Computed values

Compound; System; Theory; Remark; Intrinsic-atomic-orbital (IAO) charge of N (ground state) [e]
Al2O3/GaN(0001); "N atom (bonded to 4 Ga at 1.94 to 1.97 Å; 1.5 Å into the GaN from the interface at the Ga face (0001) of GaN) in a stack"; HSE06; "one small model of the interface; the glass has partly ordered"; -0.85
model 4 of a 4H-SiC slab with SiO2-covered polar surfaces; "added N atom (bonded to 3 C at 1.56 to 1.57 Å; 0.9 Å into the 4H-SiC from the interface at the Si face (0001) of 4H-SiC) at a C dangling bond (backed by three C, a C on a Si site of the top layer) with N in place of the C (charge 0; 0.9 Å into the 4H-SiC from the interface at the Si face (0001) of 4H-SiC) in a stack"; HSE06; one small model of the interface; -0.25
SiO2 on polar Al0.25Ga0.75N surfaces; "N atom (bonded to 1 Al at 1.88 Å and 3 Ga at 1.91 to 2.03 Å; 0.8 Å into the Al0.25Ga0.75N from the interface at the N face (000-1) of Al0.25Ga0.75N) in a stack"; HSE06; one small model of the interface; -0.94
SiO2 on Si3N4; "N atom (bonded to 3 Si at 1.72 to 1.91 Å; 1.9 Å from the defect's centre; 5.0 Å into the amorphous Si3N4 from the interface) at a Si dangling bond (backed by three N) (charge -1; 6.9 Å into the amorphous Si3N4 from the interface) in a stack"; HSE06; one small model of the interface; -1.10
Si3N4 on polar Al0.25Ga0.75N surfaces; "N atom (bonded to 1 H at 1.02 Å and 3 Si at 1.79 to 1.91 Å; 3.4 Å from the defect's centre; 3.2 Å into the amorphous Si3N4 from the interface at the metal face (0001) of Al0.25Ga0.75N) at an N vacancy (charge 0; spin moment 1 μB; 3.4 Å into the amorphous Si3N4 from the interface at the metal face (0001) of Al0.25Ga0.75N) in a stack"; HSE06; one small model of the interface; -0.93
Si3N4 on the polar faces of GaN; "N atom (bonded to 3 Si at 1.74 to 1.78 Å; 2.9 Å from the defect's centre; 4.2 Å into the amorphous Si3N4 from the interface at the Ga face (0001) of GaN) at an N vacancy (charge 0; spin moment 1 μB; 5.1 Å into the amorphous Si3N4 from the interface at the Ga face (0001) of GaN) in a stack"; HSE06; "one small model of the interface; includes a wider rearrangement of the stack; atoms move off their sites"; -1.10
Si3N4 on Si(001); "N atom (bonded to 4 Si at 1.79 to 1.97 Å; 1.9 Å into the amorphous Si3N4 from the interface) in a stack"; HSE06; one small model of the interface; -0.98
a-Al2O3 on a-InGaZn4O7; "added N atom (bonded to 2 Al at 1.86 to 1.91 Å, 1 Ga at 1.95 Å and 1 Zn at 1.99 Å; 1.3 Å into the amorphous Al2O3 from the interface) at an O vacancy with 2 N in place of 2 O beside it (charge +2; 1.2 Å into the amorphous Al2O3 from the interface) in a stack"; HSE06; "one small model of the interface; includes a wider rearrangement of the stack"; -1.15
Al2SiO5/GaN(0001); "N atom (bonded to 1 Al at 1.86 Å and 3 Ga at 1.92 to 1.96 Å; 1.1 Å into the GaN from the interface at the N face (000-1) of GaN) in a stack"; HSE06; one small model of the interface; -0.94
nitrided GeO2 layer on (001)-oriented Ge; "N atom (bonded to 3 Ge at 1.84 to 1.89 Å; 0.7 Å into the amorphous GeO2 from the interface) in a stack"; HSE06; one small model of the interface; -0.96
Al2O3 on Al0.25Ga0.75N(0001); "N atom (bonded to 3 Ga at 1.87 to 1.98 Å and 1 Al at 1.94 Å; 3.2 Å from the defect's centre; 6.1 Å into the Al0.25Ga0.75N from the interface at the N face (000-1) of Al0.25Ga0.75N) at an N vacancy (charge +3; 6.1 Å into the Al0.25Ga0.75N from the interface at the N face (000-1) of Al0.25Ga0.75N) in a stack"; HSE06; "one small model of the interface; the glass has partly ordered"; -0.89
pseudomorphic Al0.25Ga0.75N on GaN(0001); "N atom (bonded to 1 H at 1.00 Å and 3 Ga at 1.95 to 1.96 Å; bonded to the added H; 1.2 Å into the GaN from the interface at the N face (000-1) of GaN) at interstitial H (charge +1; 0.2 Å into the GaN from the interface at the N face (000-1) of GaN) in a stack"; HSE06; "one small model of the interface; the alloy is an ordered stand-in"; -0.79
Si4O5N2-covered Si(001); "N atom (bonded to 3 Si at 1.70 to 1.73 Å; 6.1 Å from the defect's centre; 1.9 Å into the amorphous Si4O5N2 from the interface) at a Si vacancy (charge -1; spin moment 1 μB; 1.8 Å into the Si from the interface) in a stack"; HSE06; one small model of the interface; -1.16
pseudomorphic Al0.5Ga0.5N on GaN(0001); "N atom (bonded to 2 Al at 1.91 Å and 2 Ga at 1.96 to 1.97 Å; 6.1 Å into the Al0.5Ga0.5N from the interface at the Ga face (0001) of GaN) in a stack"; HSE06; "one small model of the interface; the alloy is an ordered stand-in"; -0.96
SiO2 on polar GaN surfaces; "N atom (bonded to 1 Si at 1.89 Å and 3 Ga at 1.92 to 2.06 Å; 3.0 Å from the defect's centre; 0.3 Å into the GaN from the interface at the N face (000-1) of GaN) at interstitial H (charge +1; 2.5 Å into the GaN from the interface at the N face (000-1) of GaN) in a stack"; HSE06; one small model of the interface; -0.87
a-Al2O3 on a-In3GaZn2O8; "added N atom (bonded to 1 H at 1.03 Å, 1 O at 1.30 Å and 1 Ga at 1.97 Å; 1.4 Å into the amorphous In3GaZn2O8 from the interface) at an O vacancy with added NH (charge +3; spin moment 1 μB; 1.0 Å into the amorphous In3GaZn2O8 from the interface) in a stack"; HSE06; "one small model of the interface; includes a wider rearrangement of the stack; atoms move off their sites"; -0.20